{"compound": "tetragonal MnKF3", "space_group": "I4/mcm, no. 140", "system": "Au(Mn), site fraction 1/8", "method": "DFT-HSE06", "computed widest gap in the density of states around EF [eV]": 2.588, "computed energy gap between occupied and unoccupied states [eV]": 0.000, "total spin moment per cell [μ_B]": 4, "largest on-site spin moment [μ_B]": 4.627}
{"compound": "InPtSr (10-10)", "space_group": "P-62m, no. 189", "system": "19.7 Å thick", "method": "DFT-HSE06", "computed bandgap energy [eV]": 0.0}
{"compound": "PdRuSc2 (110)", "space_group": "P4/mmm, no. 123", "system": "9.1 Å thick", "method": "LDA (VWN)", "remark": "doubtful: it includes the strain energy of another functional's geometry", "specific surface energy [J m-2]": 2.0}
{"compound": "Rb2Te5", "space_group": "C2/m, no. 12", "system": "neutral Rb(i), 28-atom cell, Rb-rich growth conditions", "method": "rev-vdW-DF2", "remark": "doubtful", "formation energy E_f [eV]": 0.0}
{"compound": "RhMgSb", "space_group": "F-43m, no. 216", "method": "DFT (LDA)", "DOS within ~0.2 eV of EF [states/eV per atom]": 0.587, "avg. Fermi velocity vF [10⁵ m/s]": 7.194}
{"compound": "BiAs3 (0001)", "space_group": "R-3m, no. 166", "system": "7.3 Å thick", "method": "DFT-HSE06", "remark": "doubtful: it includes the strain energy of another functional's geometry", "specific surface energy [J m-2]": 0.1}
{"compound": "Al6Cu2RuW (010)", "space_group": "Amm2, no. 38", "system": "4.3 Å thick", "method": "DFT-r2SCAN", "remark": "doubtful", "DOS within ~0.2 eV of EF [states/eV per atom]": 0.391}
{"compound": "Ni7Co2", "system": "(11-20)-cut slab, thickness ≈ 8 Å, indexed as {211} in the underlying cubic cell, Cu substituted for the outermost Ni", "method": "optB88-vdW", "work function Φ [eV]": 4.8}
{"compound": "VMo3S6Se2", "space_group": "Cm, no. 8", "system": "neutral vanadium interstitial, cell size N_atoms = 24", "method": "r2SCAN+D3(BJ)", "remark": "doubtful: the cells may differ in a second way, such as a distortion that only some of them made, so their differences needn't come from the stated change", "maximum host-atom displacement Δr_max [Å]": 0.932}
{"compound": "IrFeTi2", "space_group": "Fm-3m, no. 225", "method": "DFT-PBEsol", "DOS within ~0.4 eV of EF [states/eV per atom]": 0.697, "near-EF spin polarization [%]": 43.35, "largest on-site spin moment [μ_B]": 1.151}
{"compound": "Al2MnV", "space_group": "P4/mmm, no. 123", "system": "Ni(Mn), site fraction 1/8", "method": "DFT-PBEsol", "substitution energy E_sub [eV]": -0.6}
{"compound": "Al2BNAsP", "space_group": "Cm, no. 8", "method": "DFT-PBEsol", "energy relative to the composition-weighted average of Al2BNP2 and Al2BNAs2 in their Cm forms [meV/atom]": -4.062}